rev-vdW-DF2//r2SCAN+rVV10 predicts that HfCl4 adsorbed on a full inhibitor layer of (3-aminopropyl)triethoxysilane (bound by APTES + H* → SiC7H18NO2* + C2H6O; 1.4 per nm²) on amorphous SiO2 with 4.1 OH/nm² (1.45 nm² cell) (remark: not checked against measurements; one patch of a glass that a learned potential made; the slab has a lower form) has a molecular adsorption energy (negative if bound) of -0.64 eV.
r²SCAN predicts that F on C's site next to P on Si's site in 4H-SiC (P63mc) (in its lowest form at each charge) (remark: not checked against measurements) has a lowest principal value of the elastic dipole (positive if it expands the crystal) (charge +2, Fermi level at the valence band top) of -3.3 eV, a middle principal value of the elastic dipole (positive if it expands the crystal) (charge +2, Fermi level at the valence band top) of 4.9 eV and a highest principal value of the elastic dipole (positive if it expands the crystal) (charge +2, Fermi level at the valence band top) of 16.8 eV.
r2SCAN on r2SCAN+rVV10 geometries gives a Zr atom (bonded to 4 O) of gaseous tetraethoxozirconium (Zr(OEt)4) (isolated molecule) a Bader charge of Zr (ground state) of 2.60 e and a Bader charge of Zr (with the core hole, counting its charge) of 2.64 e.
LAK on r2SCAN+rVV10 geometries gives 2H-MoSe2 (P63/mmc) with Re on 2% of the Mo sites (3.2×10²⁰ cm⁻³) (bulk layered crystal, periodic array of neutral dopants, at the undoped r2SCAN+rVV10 lattice, no spin-orbit coupling) (remark: not checked against measurements) a shift of the valence band edge on doping (aligned at the host's cores) of -0.018 eV, a spectral weight kept by the valence band edge of 99 %, a share of the valence band edge on Re of 1.0 %, a spin splitting of the valence band edge (minority minus majority) of 0.015 eV, a shift of the conduction band edge on doping (aligned at the host's cores) of -0.028 eV and a spectral weight kept by the conduction band edge of 91 %.
RPBE ΔSCF on r2SCAN+rVV10 geometries predicts that a surface Ru atom (bonded to 6 Al and 4 Ru, and to C and O of the adsorbate; 0.1 Å above the adsorbate-free surface's top heavy atom) beside intact adsorbed HCOOH on bare RuAl(110) (coverage 1.00 per nm²) (remark: its lab check passed, but had no case like this; at best metastable, as a reacted form is lower) has a core-level Ru 3d5/2 binding-energy shift (relative to the substrate's own line) of 0.47 eV.
r2SCAN + T-matrix and Boltzmann transport gives a Li_i center in zincblende boron phosphide (charge +1, no free-carrier scattering) (remark: this method missed its lab check on dopants that give free carriers) a threshold defect concentration (lowering the lattice thermal conductivity at 300 K by 10%) of 3.3e+19 cm⁻³ and a threshold defect concentration (lowering the lattice thermal conductivity at 300 K by 50%) of 6.1e+20 cm⁻³.
PBEsol predicts that a Sn_Ti center in alpha-titanium (No. 194) (remark: this method missed its lab check) has a relaxation volume of 3.6 Å³, a slope of the formation energy with tensile biaxial strain in the (001) plane of -2 meV/% and a slope of the formation energy with tensile strain under uniaxial stress along [100] of -1 meV/%.
r2SCAN+rVV10 gives the etch step (*Si)2SiF2 + F2(g) → (*Si)SiF3 + *SiF (F2 breaking the Si-Si back bond; once the site has reacted with 1 F2) on F-terminated Si(111) with one F per top-layer Si atom (1.15 nm² cell) (remark: a ligand bridges two atoms, which the equation doesn't show; an adsorbed atom starts beneath the surface; other bonds change too) a zero-point correction to the reaction energy (from the separated reactants to the product) of 0.06 eV.
r2SCAN+rVV10 gives the reaction SiH3(NiPr2) → SiH3* + NiPr2* (SiH3(NiPr2) = (diisopropylamino)silane) on bare W(110) surface (1.13 nm² cell) a Bader charge of the reacting W atom at the transition state of 0.50 e, a Bader charge of the reacting Si atom at the transition state of 1.32 e and a Bader charge of the reacting N atom at the transition state of -1.14 e.
r2SCAN+rVV10 gives a gain peak (mostly the Ge-H stretch of GeH bonded to Ge and two Si) in the infrared difference spectrum (after less before, reacting groups only, field normal to the surface, 20 cm-1 line width) of the step Si-H* + HfCl4 → Si-HfCl3* + HCl on (2×1)-reconstructed Si0.5Ge0.5(100) surface with each dimer atom capped by a single H (1.2 nm² cell) (remark: one random arrangement of the alloy; the product may have lower forms) a harmonic wavenumber of 2088 cm-1.
r2SCAN with semicore states gives a Ga atom (bonded to 4 O at 1.81 to 1.90 Å) (the lower in coupling of 2 such) in non-crystalline In–Ga–Zn oxide with [In]:[Ga]:[Zn] = 1:3:2 (defect-free, quenched sample 2) (remark: such values missed their lab check; a learned potential made the glass) a quadrupole coupling C_Q of ⁷¹Ga of -12.0 MHz.
PBE0-D3(BJ)//ωB97X-D3(BJ) gives gaseous ZnCl(OiPr) (name: chloro(isopropoxo)zinc) (remark: not checked against measurements; the ion is at best metastable) an adiabatic ionization energy of 9.21 eV.
HSE06 on r2SCAN+rVV10 geometries predicts that ZrO2:Ce (Pca2₁, Ce on 6.25% of cation sites) ((111) film at -3% biaxial strain, one quasi-random Zr30Ce2O64 cell, uniform polarization reversal through the tetragonal structure) (remark: not checked against measurements) has a switching barrier of 20.3 meV per formula unit.
transition-state theory on rev-vdW-DF2//r2SCAN+rVV10 predicts that the reaction C5H5* + H* → CpH (ligand's removal by adsorbed hydrogen; following CpH → C5H5* + H*) on bare Mo(110) surface (1.12 nm² cell) (remark: not checked against measurements; the products lie above the transition state) has a log10 of the rate constant of crossing the barrier in s⁻¹ (100 °C) of 0.8, a log10 of the rate constant of crossing the barrier in s⁻¹ (200 °C) of 3.4, a log10 of the rate constant of crossing the barrier in s⁻¹ (300 °C) of 5.1 and a log10 of the rate constant of crossing the barrier in s⁻¹ (400 °C) of 6.4.
HSE06 on r2SCAN geometries gives a Ga atom (bonded to 4 O; 2.67 Å from the defect) at an O vacancy (charge +2; the missing O was bonded to 2 Ga and 1 Zn; nearest metals Ga at 2.1 Å, Ga at 2.7 Å, Zn at 2.7 Å, Ga at 3.4 Å and Zn at 3.9 Å) in a-InGaZnO4 model prepared by cooling at 270 K/ps (remark: such values missed their lab check; a learned potential made the glass) a quadrupole coupling C_Q of ⁷¹Ga of -24.2 MHz.
ωB97M-V//ωB97X-D3(BJ) gives the gas-phase reaction e + GaCl3(CO) → GaCl2(CO) + Cl⁺ + 2e (remark: not checked against measurements) a thermochemical threshold energy at 0 K of 17.23 eV.
r²SCAN predicts that O on S's site next to interstitial H in 2H-MoS2 (P63/mmc) (2H polytype, at the measured lattice, charge +1, C3v symmetry, atom: the defect's O, with 1 H and 3 Mo as neighbours) has an on-site force constant (stiffest axis, with all other atoms held) of 58.1 eV/Å², an on-site force constant (middle axis, with all other atoms held) of 12.6 eV/Å² and an on-site force constant (softest axis, with all other atoms held) of 12.5 eV/Å².
r2SCAN+rVV10 predicts that octafluorocyclobutane adsorbed on hydroxylated α-Al2O3(0001), with 15.3 bridging OH per nm² (coverage 0.73 per nm², intact) has a deformation energy of the surface of 0.00 eV, a deformation energy of the adsorbate of 0.01 eV, an interaction energy of the deformed adsorbate and surface of -0.47 eV and a nonlocal dispersion term of the adsorption energy of -0.29 eV.
a collision-limit estimate on ωB97M-V//PBE0-D3(BJ) predicts that the gas-phase reaction Cr(CO)5(PH3) → Cr(CO)4(PH3) + CO (remark: not checked against measurements) has a log10 of an upper bound on the high-pressure rate constant in s⁻¹ (200 °C) of 1.0, a log10 of an upper bound on the high-pressure rate constant in s⁻¹ (300 °C) of 4.1 and a log10 of an upper bound on the high-pressure rate constant in s⁻¹ (400 °C) of 6.3.
r2SCAN+rVV10 gives a freestanding (201)-oriented antipolar Pbca ZrO2 thin film with a thickness of 8 cation layers (indexed on a 10.1 × 5.3 × 5.1 Å cell, bare) (remark: not checked against measurements) a mean bond length of O bound to 2 cations (at the surface) of 2.06 Å, a mean Bader charge of O bound to 2 cations (at the surface) of -1.33 e, a mean bond length of O bound to 3 cations (at the surface) of 2.14 Å and a mean Bader charge of O bound to 3 cations (at the surface) of -1.31 e.
HSE06-D3//r2SCAN+rVV10 predicts that atomic Cl adsorbed on bare tetragonal SrTiO3(001), TiO2-ended (coverage 0.83 per nm²) (remark: not checked against measurements; the program warned about an electronic state; a self-trapped state could be lower; the gap nearly closes, so it's sensitive to the cell and method; the real surface's reconstruction is left out) has an adsorption energy (negative if bound) of -1.20 eV and an adsorption energy (against half a free Cl2 molecule) of 0.12 eV.
PBEsol predicts that the Σ29 (423)[11-2] symmetric tilt grain boundary in diamond-cubic C (remark: not checked against measurements) has a grain boundary energy of 3.997 J/m².
LDA gives HfO2, polar orthorhombic Pca21 structure, O sublattice 1.56% vacant with no charge compensation ((111) film at 0% biaxial strain, Hf32O63 cell) (remark: not checked against measurements) a mean static permittivity (at fixed strain) of 21.2, a static permittivity normal to the film (at fixed strain) of 21.3, a mean optical permittivity of 5.36, a static permittivity along the long axis a (at fixed strain) of 19.1, a static permittivity along b (at fixed strain) of 23.5 and a static permittivity along the polar axis c (at fixed strain) of 20.9.
HSE06 on r2SCAN+rVV10 geometries gives t-Hf0.5Zr0.5O2:Gd (P42/nmc) with 6.25% Gd on the cation sublattice and 1.56% charge-compensating V_O on the O sublattice (clamped to the polar phase's (111) plane at +3% biaxial strain, in its own lowest orientation, one quasi-random Hf15Zr15Gd2O63 cell) (remark: the same calculation in r2SCAN+rVV10 missed its lab check; the tetragonal cell is distorted, and is tetragonal only on average) an energy relative to the polar Pca21 film of -1.2 meV per formula unit.
LDA on r2SCAN+rVV10 geometries gives an isolated slab of 3 cation layers cleaved from bulk rutile SnO2 (P42/mnm) along the (110) plane (bare) (remark: not checked against measurements) a surface energy (mean of both faces) of 1.41 J/m², an energy relative to the bulk rutile (P42/mnm) phase of 630.1 meV per cation and a magnitude of the difference between its faces' vacuum levels of 0.00 eV.
r²SCAN gives an H atom (neighbours Zn at 1.76 Å (which has 3 O), In at 1.93 Å (4 O); nearest O at 2.65 and 2.75 Å) at an O vacancy holding two H (charge +2; as one H on metal and a hydroxyl; the missing O was bonded to 1 In and 3 Zn; nearest metals In at 2.0 Å, Zn at 2.1 Å, Zn at 2.3 Å, Zn at 2.8 Å and Zn at 3.1 Å) in amorphous In-Ga-Zn oxide (In:Ga:Zn = 3:1:1) (remark: such values missed their lab check, which had only other elements; a learned potential made the glass) a quadrupole coupling C_Q of ²H of 0.060 MHz and a field-gradient asymmetry η of 0.14.
HSE06 + Boltzmann transport with a constant mean free path gives Rh3P2 (No. 115) (r2SCAN structure) (remark: the same calculation in r2SCAN missed its lab check; the lattice has imaginary phonons at 295 K in one or more functionals) an apparent carrier density from the size of the mean Hall coefficient at 295 K of 14.9 ×10²² cm⁻³ and a Hall mobility at 295 K per nm of mean free path of 0.263 cm²/(V s).
B2GP-PLYP-D3(BJ)//ωB97X-D3(BJ) predicts that the gas-phase dissociative electron attachment e⁻ + Co(OMe) → Co⁻ + OCH3 (remark: not checked against measurements; a ground state's spin is unsure) has a thermochemical threshold energy at 0 K of 1.71 eV.
ωB97M-V//ωB97X-D3(BJ) predicts that gaseous Mo(PhEt)(CO)2⁺ (doublet, cation of: dicarbonyl(ethylbenzene)molybdenum) has an electronic energy of the quartet relative to the doublet of 0.32 eV.
r2SCAN ΔSCF on r2SCAN+rVV10 geometries gives a surface Zn atom (bonded to 3 O, and to Cl of the adsorbate; 1.3 Å below the adsorbate-free surface's top heavy atom; one of 2 alike) beside the adsorbed product of the step O-H* + HfCl4 → O-HfCl3* + HCl on hydroxylated w-ZnO(0001) with a bridging OH coverage of 5.6 nm⁻² (coverage 0.92 per nm²) (remark: its lab check passed, but had no case like this; the slab has an unscreened polarization field; the slab's own field lowers the top's lines by roughly 0.2 eV against the substrate's; its calibration, in a metal, may not carry over; the product may have lower forms) a core-level Zn 2p3/2 binding energy (from the vacuum level of the adsorbate-free surface, calibrated to one measured line) of 1024.37 eV.
LAK + Boltzmann transport with a constant mean free path gives Nb5Ge3B (No. 193) (r2SCAN structure) (remark: not checked against measurements) a transverse orbital magnetoresistance Δρ/ρ (averaged over three axes, with field times mean free path at 100 T nm) of 4.4 %, a transverse orbital magnetoresistance Δρ/ρ (averaged over three axes, with field times mean free path at 1000 T nm) of 86 %, a longitudinal orbital magnetoresistance Δρ/ρ (averaged over three axes, with field times mean free path at 100 T nm) of 2.2 % and a longitudinal orbital magnetoresistance Δρ/ρ (averaged over three axes, with field times mean free path at 1000 T nm) of 29 %.
RPBE//rev-vdW-DF2 gives Si2H6 on F-precovered Ir(111) (7.8 F/nm²) (1.03 nm² cell) (remark: the same calculation in rev-vdW-DF2 missed its lab check on clean surfaces; an adsorbed state may be short-lived; only a state on top of the layer, and a chemisorbed one may have been missed; it may split as it lands) an adsorption energy (negative if bound) of 0.11 eV.